Calculated properties

CuInSeSnTe₃ (P1, triclinic); DFT (PBEsol); enthalpy of mixing ΔH_mix from the I4̄ end members CuInSnTe₄ and CuInSnSe₄ 6.029 meV/atom
CuInSe₃SnTe (P1, triclinic); revM06 (remark: doubtful: it includes the strain energy of another functional's geometry); enthalpy of mixing ΔH_mix from the I4̄ end members CuInSnTe₄ and CuInSnSe₄ 9.385 meV/atom